{"formula": "aqueous reaction with reactants H3PO4 and SiH3(OH) and products H2O and P(O)(OH)2(OSiH3)", "case": "pure water as a continuum only, non-dissociated solutes at 1 mol/L", "xc": "ωB97M-V/SMD//B3LYP-D4", "remark": "checked against only a few measurements", "Gibbs free energy of reaction at 25 °C [kJ/mol]": 2.5, "electronic reaction energy ΔE [kJ/mol]": -10.7}
{"formula": "rutile SnO2", "sg": "P42/mnm", "case": "Sc on Sn's site, charge -1, no free-carrier scattering, 1e20 defects/cm³", "xc": "HSE06 (partly with r2SCAN force constants) + T-matrix and Boltzmann transport", "remark": "the same calculation in r2SCAN missed its lab check on dopants that give free carriers; the defect's scattering is probably a little low", "phonon thermal conductivity normal to the c-axis at 300 K [W/(m K)]": 37.2, "lattice thermal conductivity along the c axis at 300 K [W/(m K)]": 53.3}
{"formula": "α-cristobalite SiO2(101) slab bearing 4.9 single silanols (≡Si-OH) per square nanometer of surface", "case": "band of the antisymmetric Mo-Cl stretch of Cl bonded to Mo (one mode per cell) at the reacting site after the step O-MoCl4* + H2O + H2O → O-MoCl3(OH)* + HCl + H2O (earlier: MoCl5 binds at O-H and loses Cl as HCl), 1.6 nm² supercell", "xc": "r2SCAN+rVV10", "remark": "not checked against measurements; the product may have lower forms; less sure, as it couples to atoms that were held", "IIR per cell (E ⊥ surface) [km/mol]": 1.3}
{"formula": "rearranged form of fluorinated monoclinic ZrO2(-111), with F, after adsorbing 1.5 HF per nm²", "case": "reaction HF(g) → HF(surface, split or whole), 1.33 nm² cell", "xc": "RPBE//r2SCAN+rVV10", "remark": "not checked against measurements", "average reaction energy from zero to this coverage [eV]": -0.07, "incremental reaction energy, averaged from 0.8 per nm² up to this coverage [eV]": 0.03}
{"formula": "bare Ru(0001)", "case": "ordered monolayer of the sulfonic acid C12H26O3S (R-SO3H → RSO3* + ½ H2, R = dodecyl)", "xc": "optB88-vdW on rev-vdW-DF2 geometries", "remark": "not checked against measurements; a small difference, which magnifies errors", "ΔE per added molecule (3.17 → 3.97 molecules/nm², ΔE < 0 favorable) [eV]": -3.6, "ΔE per added molecule (3.97 → 4.54 molecules/nm², ΔE < 0 favorable) [eV]": -3.6}
{"formula": "an N vacancy near the interface of SiO2 on the polar faces of GaN", "case": "5.9 Å into the GaN from interface 2, the N face, (000-1), of GaN against SiO2, at a site bonded to 4 Ga, Fermi level at the VBM of GaN, against N2 molecules", "xc": "r2SCAN", "remark": "one site in one model; not checked against measurements", "formation energy of the +2 charge state [eV]": 1.94, "formation energy of the +1 charge state [eV]": 1.83, "formation energy of the 0 charge state [eV]": 4.20, "formation energy of the -1 charge state [eV]": 6.73}
{"formula": "cadmium–bismuth neutral-atom pair in isolation", "case": "lowest state found, referenced to the free atoms", "xc": "scalar-relativistic MP2", "remark": "not checked against measurements; lacks spin-orbit coupling, which matters here", "E_int at R = 2 Å [eV]": 4.858, "E_int at R = 2.2 Å [eV]": 2.112, "E_int at R = 2.4 Å [eV]": 1.057, "E_int at R = 2.6 Å [eV]": 0.386, "E_int at R = 2.8 Å [eV]": 0.117}
{"formula": "amorphous indium gallium zinc oxide with an atomic ratio of In:Ga:Zn = 2:3:1", "case": "O atom (bonded to 1 In and 2 Ga; 3.36 Å from the defect) at an O vacancy (charge 0; the missing O was bonded to 2 In and 1 Ga; nearest metals In at 2.2 Å, In at 2.3 Å, Ga at 2.9 Å, In at 3.0 Å and Zn at 3.4 Å)", "xc": "r2SCAN", "remark": "not checked against measurements; a learned potential made the glass; it may ionize in a larger cell; with the core hole its sign may differ", "initial-state oxygen 1s core-electron binding energy minus its mean value in the film without defects [eV]": -0.40, "O 1s binding energy shift without final-state effects, relative to the same atom in the absence of the defect [eV]": -0.21}
{"formula": "Ga2O3 with an amorphous structure", "case": "Ga atom (bonded to 5 O; 3.39 Å from the defect) at an O vacancy holding one H (charge +1; as H on metal; the missing O was bonded to 3 Ga; nearest metals Ga at 1.9 Å, Ga at 2.2 Å, Ga at 2.3 Å, Ga at 3.3 Å and Ga at 3.7 Å)", "xc": "LAK on r2SCAN geometries", "remark": "such values missed their lab check; a learned potential made the glass", "⁷¹Ga NMR quadrupolar coupling parameter C_Q [MHz]": -22.8}
{"formula": "Zr3Al", "sg": "Pm-3m", "case": "Cl substituting for Al in an off-center position", "xc": "PBEsol", "remark": "not checked against measurements", "formation energy above that of the most favorable Cl site, at the Zr-rich extreme where the formation energy of a native defect falls to zero [eV]": 0.00, "formation energy above that of the most favorable Cl site, at the Al-rich extreme where the formation energy of a native defect falls to zero [eV]": 1.04, "formation energy relative to the most stable Cl site, at the midpoint of the chemical potential range [eV]": 0.17}
{"formula": "amorphous indium gallium zinc oxide with an atomic ratio of In:Ga:Zn = 2:1:2", "case": "Ga atom (neighbours O at 1.89, 1.95, 1.96 and 2.00 Å; H at 1.69 Å; nearest metal In at 2.96 Å; 1.69 Å from the defect) at an O vacancy holding two H (charge 0; as two H on metals; the missing O was bonded to 2 In, 1 Ga and 1 Zn; nearest metals Zn at 1.9 Å, In at 2.2 Å, Ga at 2.3 Å, In at 2.6 Å and Zn at 3.1 Å)", "xc": "r2SCAN", "remark": "such values missed their lab check; a learned potential made the glass; includes a lasting rearrangement of the glass", "⁷¹Ga NMR quadrupolar coupling parameter C_Q [MHz]": 20.8, "asymmetry parameter of the nuclear quadrupole interaction": 0.12}
{"formula": "*CHCC → *CH + *C2 on the Si-terminated (112) facet of tetragonal-phase MoSi2", "xc": "optB88-vdW//rev-vdW-DF2", "remark": "not checked against measurements; the surface itself rearranges", "ΔrE for separately adsorbed species [eV]": 0.80}
{"formula": "bare Cu(111)", "case": "MoCl5 adsorbed on a full inhibitor layer of butylphosphonic acid (bound by BuPO3H2 → PC4H10O3* + ½ H2; 5.4 per nm²), 1.48 nm² cell", "xc": "transition-state theory on optB88-vdW//r2SCAN+rVV10", "remark": "not checked against measurements; the adsorbed precursor is ionized, so this holds only at about one per cell; with estimated vibrations", "Arrhenius desorption activation energy of the intact molecule at 400 °C [eV]": 0.83, "log10 of the molecular desorption rate constant in s⁻¹ at 250 °C": 8.9, "log10 of the molecular desorption rate constant in s⁻¹ at 400 °C": 10.7, "log10 of the molecular desorption rate constant in s⁻¹ at 550 °C": 11.8}
{"formula": "C-doped SiGe (F-43m, 6.25% of Si sites substituted, 1.5×10²¹ cm⁻³)", "case": "ordered alloy, periodically repeated neutral dopants, lattice constants fixed at the undoped r2SCAN values, no SOC", "xc": "LAK on r2SCAN geometries", "remark": "not checked against measurements", "free carriers per dopant in the host bands": 0.00}
{"formula": "initially bare Al(111), after adsorbing 7.3 O per nm²", "case": "reaction O(g) → O(surface), 0.83 nm² cell", "xc": "rev-vdW-DF2//r2SCAN+rVV10", "remark": "r2SCAN+rVV10 missed its lab check", "average reaction energy from zero to this coverage [eV]": -7.76}
{"formula": "RuAl (ruthenium monoaluminide)", "sg": "Pm-3m", "case": "unsupported 0.63-nm-thick nanosheet with (110) faces, made, 3 monolayers, 300 K, transport along [001]", "xc": "PBEsol + non-self-consistent spin-orbit coupling on rescaled r2SCAN geometries", "remark": "not checked against measurements", "ballistic conductance per unit width at E − EF = -0.2 eV [G₀/nm]": 9.65, "ballistic conductance per unit width at E − EF = -0.1 eV [G₀/nm]": 9.14, "ballistic conductance per unit width at E − EF = +0.1 eV [G₀/nm]": 8.47, "ballistic conductance per unit width at E − EF = +0.2 eV [G₀/nm]": 7.80}
{"formula": "chromium–silver neutral-atom pair in isolation", "case": "lowest state found, referenced to the free atoms", "xc": "scalar-relativistic r2SCAN", "remark": "not checked against measurements", "E_int at R = 2 Å [eV]": 0.462, "E_int at R = 2.2 Å [eV]": -0.739, "E_int at R = 2.4 Å [eV]": -1.182}
{"formula": "tetragonal (P42/nmc) ZrO2 with La on 3.12% of the cation sites and F on 1.56% of the anion sites", "case": "stress-free, one quasi-random Zr31LaO63F cell", "xc": "r2SCAN+rVV10", "remark": "not checked against measurements", "average high-frequency dielectric constant ε∞": 5.05}
{"formula": "non-crystalline Al2O3 with 7.2 surface OH groups per square nanometer", "case": "reaction Ru(tmm)(CO)3 → Ru(tmm)(CO)2* + CO (Ru(tmm)(CO)3 = tricarbonyl(trimethylenemethane)ruthenium) at a full inhibitor layer of acetic acid (bound by AcOH + OH* → C2H3O2* + H2O; 5.4 per nm²), less one molecule per cell,, 1.11 nm² surface unit cell", "xc": "ωB97M-V//r2SCAN+rVV10", "remark": "not checked against measurements; from a constrained structure, not a true saddle; one patch of a glass that a learned potential made; the reference layer relaxed to a lower form; the slab has a lower form", "ETS relative to the separated reactants [eV]": 2.41, "reaction barrier from the adsorbed state [eV]": 3.05, "shift of the transition-state energy by the inhibitor, inhibited less uninhibited surface, each at its best site [eV]": 1.71}
{"formula": "the aqueous conversion of [Ni(C2H8N2)2(H2O)2]²⁺ (octahedral, triplet, ligand bound by 4 amine N) to [Ni(C2H8N2)2]²⁺ (square planar, singlet, ligand bound by 4 amine N)", "case": "balanced by liquid water; ligand, in any protonation state: ethylenediamine", "xc": "r2SCAN-D4/SMD//B3LYP-D4 with no outer waters", "remark": "not checked against measurements", "standard free energy change ΔG° at 25 °C [kJ/mol]": 22.8}
{"formula": "an O vacancy holding one H in amorphous InGaZnO4 (cooled at 3 K/ps)", "case": "Fermi level at the conduction band minimum, against ½O2 and ½H2", "xc": "r2SCAN", "remark": "a learned potential made the glass; not checked against measurements; some of its traps are shallow in r2SCAN, and may ionise in a larger cell", "standard deviation of the formation energy over sites, charge state -1 [eV]": 0.43}
{"formula": "Si(100)-(2×1), with one H on each dimer atom", "case": "etch step (*Si)SiF3 + HCl(g) → *SiH + SiClF3(g) (HCl breaking the last Si-Si back bond; once the site has reacted with 2 HF), 1.18 nm² cell", "xc": "ωB97M-V//r2SCAN+rVV10", "remark": "r2SCAN+rVV10 missed its lab check on barriers; a lower path may exist; other bonds change too", "energy barrier from the adsorbed state [eV]": 2.07, "transition state energy with respect to the separated reactants [eV]": 1.88, "reverse reaction barrier with the products still adsorbed [eV]": 2.28}
{"formula": "pair of bare Mo(110) and, as its reference, amorphous SiO2 with 4.1 OH/nm²", "case": "initial uptake of Mo(CO)6 after the inhibitor benzotriazole (100 Pa; a full layer wherever it stays), P_prec = 10 Pa", "xc": "transition-state theory on optB88-vdW//r2SCAN+rVV10 (no better than guessing on published processes)", "remark": "r2SCAN+rVV10 missed its lab check on sticking probabilities; first steps on ideal surfaces, not a film's selectivity; one patch of a glass that a learned potential made; the limits are for a further step that takes 1 s or no time; the slab has a lower form; this approach missed its lab check on selectivity; uptake on Mo(110) is rough; uptake on SiO2 may be too low", "log10 uptake-rate ratio, Mo(110) over SiO2, at 250 °C (lower bound)": 7.1, "log10 uptake-rate ratio, Mo(110) over SiO2, at 350 °C (lower bound)": 3.6, "upper estimate of log10 of the uptake rate on Mo(110) relative to SiO2 at 250 °C": 10.0, "upper estimate of log10 of the uptake rate on Mo(110) relative to SiO2 at 350 °C": 8.9}
{"formula": "the aqueous cleavage of the B-O bond of B(OH)F-OSi(OH)3 (a cluster model of borosilicate glass) by H3PO4", "case": "3 further explicit waters, etchant at 1 mol/L, associative path", "xc": "ωB97M-V/SMD//B3LYP-D4", "remark": "this method missed its lab check", "ΔGRC relative to isolated reactants (T = 25 °C) [kJ/mol]": 25.1, "G(first intermediate, adduct) − G(separated reactants) at 25 °C [kJ/mol]": -4.3, "free energy at 25 °C of the second activated complex (2 hydrogen transfers) relative to the sum of the individual reactant free energies [kJ/mol]": 34.7, "second-intermediate free energy referenced to the free reactants (adduct, 25 °C) [kJ/mol]": 33.9, "Gibbs free energy of TS3 (B-O bond cleavage) relative to the separated reactants at 25 °C [kJ/mol]": 42.4, "relative free energy of the product complex (PC) at 25 °C, with the sum of the isolated reactants set to zero [kJ/mol]": 24.2}
{"formula": "H at an interstitial site in amorphous In-Ga oxide (In:Ga = 2:1 at. ratio)", "case": "number of atoms: 180, sample index: 6", "xc": "HSE06 + transition-state theory with r2SCAN prefactors", "remark": "a learned potential made the glass; the activation energy is too high, to judge by measurements", "common logarithm of the defect's diffusion coefficient in cm² s⁻¹, charge state +1, 100 °C": -20.2, "common logarithm of the defect's diffusion coefficient in cm² s⁻¹, charge state +1, 200 °C": -16.2, "common logarithm of the defect's diffusion coefficient in cm² s⁻¹, charge state +1, 300 °C": -13.6, "common logarithm of the defect's diffusion coefficient in cm² s⁻¹, charge state +1, 400 °C": -11.7}
{"formula": "slab model of the tetragonal HfO2 (001) surface (P42/nmc, free-standing, 6 cation layers)", "case": "each surface loses 1 O per 25 Å² cell and gains 2 F per O lost, hkl referred to a 3.6 × 3.6 × 5.2 Å cell", "xc": "r2SCAN+rVV10", "remark": "not checked against measurements; the film left that phase as it relaxed, and what it became depends on the search", "mean bond length of surface fluorine with 2 cation neighbours [angstrom]": 2.12, "average Bader charge of surface F_2c [e]": -0.75, "mean bond length of surface oxygen with 2 cation neighbours [angstrom]": 1.95, "average Bader charge of surface O_2c [e]": -1.17, "mean bond length of surface oxygen with 3 cation neighbours [angstrom]": 2.12, "average Bader charge of surface O_3c [e]": -1.34}
{"formula": "initially bare β-Si3N4(10-10), after replacing 3.0 N per nm² by 3 F each", "case": "1.32 nm² cell", "xc": "r2SCAN+rVV10", "remark": "a rebuilt layer, which a real surface needn't reach; from a provisional projection", "F-Si ICOHP (avg.), added F attached to 1 Si [eV]": -9.01, "ICOBI bond index of the F–Si bonds, averaged over added F with Si coordination number 1": 0.67}
{"formula": "fluorine substituting for oxygen in amorphous indium gallium zinc oxide (In:Ga:Zn = 1:3:6)", "xc": "r2SCAN", "remark": "a learned potential made the glass; not checked against measurements", "width (standard deviation) of the distribution over sites of V_O filling energies (from half a molecule of F2, charge going from 0 to +1, EF = E_CBM) [eV]": 0.31, "width (standard deviation) of the distribution over sites of V_O filling energies (from half a molecule of F2, charge going from +2 to +1, EF = E_CBM) [eV]": 0.30}
{"formula": "surface reaction CH2CHCHCH2(ads) + O(ads) → CH2CHCCH2(ads) + OH(ads) on Mo(110)", "xc": "harmonic transition-state theory on r2SCAN+rVV10//rev-vdW-DF2", "remark": "the same calculation in rev-vdW-DF2 missed its lab check on barriers", "common logarithm of the rate constant of the forward reaction in s⁻¹ per site, at 200 °C and unit coverages": -1.5, "common logarithm of the rate constant of the forward reaction in s⁻¹ per site, at 300 °C and unit coverages": 1.0, "common logarithm of the rate constant of the forward reaction in s⁻¹ per site, at 400 °C and unit coverages": 2.9, "log10 of the reverse rate constant in s⁻¹ at 300 °C, per site at unit coverages": 5.8}
{"formula": "surface reaction SiClF2(ads) → SiClF(ads) + F(ads) on C49-TiSi2(021) with Si termination (lattice parameters a < c < b)", "xc": "rev-vdW-DF2", "d(F–Si) at the transition state for the bond being cleaved [angstrom]": 2.14, "magnitude of the TS imaginary frequency with the slab atoms held fixed [cm-1]": 80, "net QTAIM charge on the adsorbate in the transition state [e]": -0.90, "ΔE_ZPE‡ for the forward reaction [eV]": -0.04}
{"formula": "SiOCH(CH2N(CH3)2)(CH3) adsorbed on Ni/Si-terminated NiSi(111) precovered with 7.8 O per nm²", "case": "1.16 nm² surface supercell", "xc": "rev-vdW-DF2", "remark": "the surface itself rearranges; the layer rearranges into a lower form than its reference; the search may have missed a lower arrangement of the layer", "minimum adsorbate–surface N–Si distance [angstrom]": 2.13, "minimum adsorbate–surface Si–Ni distance [angstrom]": 2.29, "shortest bond between an Si atom of the adsorbate and an Si atom of the surface [angstrom]": 2.30, "d_C–C of the adsorbed species [angstrom]": 1.52, "longest C–N bond in the adsorbed species [angstrom]": 1.50, "C–O bond length in the adsorbate [angstrom]": 1.43}
{"formula": "clean Pt(111) surface", "case": "MoCl5 adsorbed on a full inhibitor layer of (dimethylamino)trimethylsilane (bound by SiMe3(NMe2) → SiC5H14N* + ½ H2; 1.8 per nm²), 1.67 nm² surface unit cell", "xc": "rev-vdW-DF2//r2SCAN+rVV10", "remark": "not checked against measurements; its electronic state is in doubt; the inhibitors move aside, over an unknown barrier", "non-dissociative adsorption energy (negative if bound) [eV]": -1.47}